Calculated properties

NaYGeCl6 (P-31c)
functional: r2SCAN + SOC
SOC-induced valence-band spin splitting: 0.00 meV
valence-band spin-splitting constant: 0.00 eV Å
conduction-band spin splitting: 0.00 meV
spin-splitting coefficient αCB: 0.00 eV Å

Sr6Bi2SbP (P21/c)
functional: r2SCAN + SOC
SOC-induced valence-band spin splitting: 0.00 meV
valence-band spin-splitting constant: 0.00 eV Å
conduction-band spin splitting: 0.00 meV
spin-splitting coefficient αCB: 0.00 eV Å

CaSc2Se4 (P2/m)
functional: r2SCAN + SOC
SOC-induced valence-band spin splitting: 0.00 meV
valence-band spin-splitting constant: 0.00 eV Å
conduction-band spin splitting: 0.00 meV
spin-splitting coefficient αCB: 0.00 eV Å

AgTaO3 (silver tantalate) (Pnma)
functional: r2SCAN + SOC
SOC-induced valence-band spin splitting: 0.00 meV
valence-band spin-splitting constant: 0.00 eV Å
conduction-band spin splitting: 0.00 meV
spin-splitting coefficient αCB: 0.00 eV Å

Ra2CdAs2 (Cmc21)
functional: r2SCAN + SOC
SOC-induced valence-band spin splitting: 3 meV
valence-band spin-splitting constant: 0.33 eV Å
conduction-band spin splitting: 2 meV
spin-splitting coefficient αCB: 0.31 eV Å

CsBeH3 (C2/m)
functional: r2SCAN + SOC
SOC-induced valence-band spin splitting: 0.00 meV
valence-band spin-splitting constant: 0.00 eV Å
conduction-band spin splitting: 0.00 meV
spin-splitting coefficient αCB: 0.00 eV Å

C7H6O2S5 (P21)
functional: r2SCAN + SOC
SOC-induced valence-band spin splitting: 4 meV
conduction-band spin splitting: 0.00 meV

C9H20N2O4 (P21)
functional: r2SCAN + SOC
SOC-induced valence-band spin splitting: 1 meV
conduction-band spin splitting: 0.00 meV

Li2W2O7 (P-1)
functional: r2SCAN + SOC
SOC-induced valence-band spin splitting: 0.00 meV
valence-band spin-splitting constant: 0.00 eV Å
conduction-band spin splitting: 0.00 meV
spin-splitting coefficient αCB: 0.00 eV Å

ZnTiTeO6 (P-31c)
functional: r2SCAN + SOC
SOC-induced valence-band spin splitting: 0.00 meV
valence-band spin-splitting constant: 0.00 eV Å
conduction-band spin splitting: 0.00 meV
spin-splitting coefficient αCB: 0.00 eV Å

Sr(ClO4)2·9H2O (Cmcm)
functional: r2SCAN + SOC
SOC-induced valence-band spin splitting: 0.00 meV
valence-band spin-splitting constant: 0.00 eV Å
conduction-band spin splitting: 0.00 meV
spin-splitting coefficient αCB: 0.00 eV Å

Cs2AuIF8 (Immm)
functional: r2SCAN + SOC
SOC-induced valence-band spin splitting: 0.00 meV
valence-band spin-splitting constant: 0.00 eV Å
conduction-band spin splitting: 0.00 meV
spin-splitting coefficient αCB: 0.00 eV Å

LaHCl2 (R3m)
functional: r2SCAN + SOC
SOC-induced valence-band spin splitting: 3 meV
conduction-band spin splitting: 17 meV

Fr2PdP2 (Cmcm)
functional: r2SCAN + SOC
SOC-induced valence-band spin splitting: 0.00 meV
valence-band spin-splitting constant: 0.00 eV Å
conduction-band spin splitting: 0.00 meV
spin-splitting coefficient αCB: 0.00 eV Å

Ti2ON2 (P1)
functional: r2SCAN + SOC
SOC-induced valence-band spin splitting: 0.00 meV
conduction-band spin splitting: 0.00 meV

Na3Ag3CdCl8 (R-3m)
functional: r2SCAN + SOC
SOC-induced valence-band spin splitting: 0.00 meV
valence-band spin-splitting constant: 0.00 eV Å
conduction-band spin splitting: 0.00 meV
spin-splitting coefficient αCB: 0.00 eV Å

Y7Ta3O18 (P-1)
functional: r2SCAN + SOC
SOC-induced valence-band spin splitting: 0.00 meV
valence-band spin-splitting constant: 0.00 eV Å
conduction-band spin splitting: 0.00 meV
spin-splitting coefficient αCB: 0.00 eV Å

Cs2La2CeO6 (C2/m)
functional: r2SCAN + SOC
SOC-induced valence-band spin splitting: 0.00 meV
valence-band spin-splitting constant: 0.00 eV Å
conduction-band spin splitting: 0.00 meV
spin-splitting coefficient αCB: 0.00 eV Å

C10H16MgO14 (P2/m)
functional: r2SCAN + SOC
SOC-induced valence-band spin splitting: 0.00 meV
valence-band spin-splitting constant: 0.00 eV Å
conduction-band spin splitting: 0.00 meV
spin-splitting coefficient αCB: 0.00 eV Å

C16H28N6O18P4Zn2 (P-1)
functional: r2SCAN + SOC
SOC-induced valence-band spin splitting: 0.00 meV
valence-band spin-splitting constant: 0.00 eV Å
conduction-band spin splitting: 0.00 meV
spin-splitting coefficient αCB: 0.00 eV Å

vlasovite (Na2ZrSi4O11) (C2/c)
functional: r2SCAN + SOC
SOC-induced valence-band spin splitting: 0.00 meV
valence-band spin-splitting constant: 0.00 eV Å
conduction-band spin splitting: 0.00 meV
spin-splitting coefficient αCB: 0.00 eV Å

LaBO3 (lanthanum borate) (Ama2)
functional: r2SCAN + SOC
SOC-induced valence-band spin splitting: 0.00 meV
conduction-band spin splitting: 0.00 meV

LiAg2VS4 (I-42m)
functional: r2SCAN + SOC
SOC-induced valence-band spin splitting: 25 meV
valence-band spin-splitting constant: 0.27 eV Å
conduction-band spin splitting: 0.00 meV

C12H16Br2N2Na2O7S2 (C2)
functional: r2SCAN + SOC
SOC-induced valence-band spin splitting: 4 meV
conduction-band spin splitting: 6 meV

Na4Al3Si3O12Cl (P-43n)
functional: r2SCAN + SOC
SOC-induced valence-band spin splitting: 0.00 meV
conduction-band spin splitting: 0.00 meV

Ag8SF6 (R-3)
functional: r2SCAN + SOC
SOC-induced valence-band spin splitting: 0.00 meV
valence-band spin-splitting constant: 0.00 eV Å
conduction-band spin splitting: 0.00 meV
spin-splitting coefficient αCB: 0.00 eV Å

C5H5NO5S (P212121)
functional: r2SCAN + SOC
SOC-induced valence-band spin splitting: 0.00 meV
conduction-band spin splitting: 0.00 meV

Ge3As2Te6 (R-3m)
functional: r2SCAN + SOC
SOC-induced valence-band spin splitting: 0.00 meV
valence-band spin-splitting constant: 0.00 eV Å
conduction-band spin splitting: 0.00 meV
spin-splitting coefficient αCB: 0.00 eV Å

C11H14O8 (P21)
functional: r2SCAN + SOC
SOC-induced valence-band spin splitting: 0.00 meV
conduction-band spin splitting: 0.00 meV

ZnInAlTe2Se2 (P1)
functional: r2SCAN + SOC
SOC-induced valence-band spin splitting: 13 meV
valence-band spin-splitting constant: 0.33 eV Å
conduction-band spin splitting: 10 meV
spin-splitting coefficient αCB: 0.45 eV Å

CdTe (P63/m)
functional: r2SCAN + SOC
SOC-induced valence-band spin splitting: 0.00 meV
valence-band spin-splitting constant: 0.00 eV Å
conduction-band spin splitting: 0.00 meV
spin-splitting coefficient αCB: 0.00 eV Å

K5CuTeS2 (P4/mmm)
functional: r2SCAN + SOC
SOC-induced valence-band spin splitting: 0.00 meV
valence-band spin-splitting constant: 0.00 eV Å
conduction-band spin splitting: 0.00 meV
spin-splitting coefficient αCB: 0.00 eV Å